Calculated properties

W2MoN3 in P4/mmm, (110) surface by DFT-r2SCAN => vacuum work function 3.95 eV